Computed values

the gas-phase reaction HCl → Cl + H was studied in PBE0-D3(BJ) (remark: not checked against measurements), where its heat of reaction, ΔH, at 298 K equals 422.6 kJ/mol and its Δ_rS(298 K, 1 bar) equals 93 J/(mol K).
Within B2GP-PLYP-D3(BJ)//ωB97X-D3(BJ), the gas-phase dissociation RhCp(CO)(N2) → RhCp(CO) + N2 (remark: not checked against measurements; a ground state's spin is unsure) is found to have a 0 K bond dissociation energy of 1.21 eV.
V_O near the a-HfO2/1L-WSe2 interface (1.5 Å into the amorphous HfO2 from interface 2, at a site bonded to 3 Hf, Fermi level at the VBM of monolayer WSe2, against O2 molecules) was studied in HISS (remark: one site in one model; a nearby site is lower; a lower state of another sort isn't counted; a lower structure may be missing; not checked against measurements), where its defect formation energy in charge state +2 equals 2.90 eV.
Within r²SCAN+rVV10, SiMe3(NEt2) adsorbed on Co(0001), with a full layer of H in fcc hollows (coverage 1.19 per nm², intact) is found to have a surface deformation energy of 0.01 eV, a ΔE_def of the adsorbate of 0.01 eV, a ΔE_int of the deformed adsorbate and slab of -0.66 eV and a non-local van der Waals contribution to the adsorption energy of -0.56 eV.
Within harmonic transition-state theory on r²SCAN+rVV10//rev-vdW-DF2, the reaction SiH3Cl* → SiH2Cl* + H* on Mo(111) (remark: the same calculation in rev-vdW-DF2 missed its lab check on barriers; it probably has a faster way to split) is found to have a log10 k_fwd (s⁻¹) at 200 °C of 12.8, a log10 k_fwd (s⁻¹) at 300 °C of 12.9, a log10 k_fwd (s⁻¹) at 400 °C of 12.9, a log10 k_b (s⁻¹ per site, unit coverages) at 300 °C of -2.4 and a log10 of the fraction of gas-phase collisions with the surface that lead to reaction at 300 °C of 0.0.
the aqueous conversion of [Cu(NH3)(H2O)4]²⁺ (square pyramidal, doublet) to [Cu(NH3)(H2O)3]²⁺ (square planar, doublet) (balanced by liquid water) was studied in LC-ωPBE-D3(BJ)/SMD//B3LYP-D4 with no outer waters (remark: not checked against measurements), where its standard Gibbs free energy change at 25 °C equals 13.3 kJ/mol.
aniline adsorbed on fluorinated β-Ga2O3(010), with 2.9 terminal F and 8.7 bridging F per nm² (coverage 0.73 per nm², intact) was studied in rev-vdW-DF2//r²SCAN+rVV10 (remark: not checked against measurements; the surface is metastable, as it has a lower form; a bond of the surface opens), where its E_slab+ads − E_slab − E_ads,free equals -2.02 eV.
Within RPBE//rev-vdW-DF2, the dissociation of adsorbed CH2CH into adsorbed CH2C and H on Mo/Si-terminated tetragonal MoSi2(110) (remark: not checked against measurements) is found to have an energy change of the surface reaction, each species adsorbed on its own of -0.19 eV.
an extra Cl atom in amorphous Ru50Ta50 (mean over cells, at the most stable site) was studied in r2SCAN meta-GGA (remark: a learned potential made the glass), where its distance from Cl to the nearest host atom equals 2.42 Å and its coordination number of Cl equals 5.7.
gaseous VO(OMe) (name: methoxooxovanadium) was studied in ωB97M-V//ωB97X-D3(BJ), where its V-centred 4s character of the orbital holding the additional electron in the structurally relaxed anion equals 56 %, its V-centred 3d character of the orbital holding the additional electron in the structurally relaxed anion equals 26 %, its O-centred 2p character of the orbital holding the additional electron in the structurally relaxed anion equals 7 %, its proportion of the additional electron's orbital in the relaxed negative ion not described by the free atoms' occupied shells equals 11 % and its r.m.s. radius of the attached electron's orbital in the geometry-optimised anion equals 2.0 Å.
Within rev-vdW-DF2//r²SCAN+rVV10, Mo(CO)6 on clean monoclinic HfO2(-111) (coverage 0.76 per nm², intact) (remark: not checked against measurements) is found to have an E_slab+ads − E_slab − E_ads,free of -1.05 eV.
The etch step (*O)2SiF(OH) + HF(g) + H2O(g) → (*O)SiF2(OH) + *OH + H2O(g) (HF breaking the Si-O back bond, with H2O as the proton's relay) on OH-covered SiO2 (0001) surface (α-quartz model) with 9.7 silanediol-type hydroxyls per nm², counted as OH (1.44 nm² cell) was studied in r²SCAN+rVV10, where its product-state length of the new Si-F bond equals 1.59 Å and its product-state length of the new O-H bond equals 0.97 Å.
Within RPBE, P substituting for Si at the coincidence interface of tetragonal MoSi2(110) with Ti-terminated TiN(111) (one solute atom per 0.71 nm², matched at 4:9 surface cells, rotated by 0.1°, TiN strained by 0.9% and 0.6%) (remark: the same calculation in r2SCAN missed its lab check; an idealized interface, with no sites tried inside the TiN; the conductor would break within itself first) is found to have a ΔW_sep per solute atom (Rice-Wang), solute on the MoSi2 fracture surface, negative for embrittlement of 0.14 eV.
V_O with added H near the a-HfO2/a-InGaZnO4 interface (1.9 Å into the amorphous HfO2 from interface 1) was studied in TASK (remark: one site in one model; one charge is only metastable; the passivant doesn't stay bonded at the defect; includes a wider rearrangement of the stack; the same calculation in HSE06 missed its lab check), where its defect level (+3/+1) above E_V of a-InGaZnO4 equals 3.00 eV.
Within ωB97M-V//r²SCAN+rVV10, RuO4 adsorbed at the bare (110) facet of InP (coverage 0.68 per nm², reacted: split into RuO3 (on In and P) and O (on In and P), 1 Ru-O bond opened) (remark: the same calculation in r2SCAN+rVV10 missed its lab check; other products may be lower) is found to have a reactive adsorption energy E_ads vs. gas-phase adsorbate (more negative = stronger binding) of -6.82 eV.
a free-standing (011) film of 8 cation layers cut from polar orthorhombic (Pca21) Hf0.5Zr0.5O2 (polar axis c, Hf and Zr in alternate planes, with 1 × (F⁻ added on the positive face and O replaced by F on the negative face) per 37 Å² cell) was studied in PBEsol on r²SCAN+rVV10 geometries (remark: not checked against measurements), where its surface energy per unit area (mean of both faces, relative to the crystal and free HF and H2O at 0 K) equals 0.89 J/m2, its E_rel w.r.t. bulk monoclinic P21/c, HF(g) and H2O(g) at 0 K equals 316.0 meV per cation, its energy of the parent bulk crystal relative to the bulk monoclinic (P21/c) phase equals 55.2 meV per cation and its ΔE_vac (P+ surface minus P− surface) equals 1.90 eV.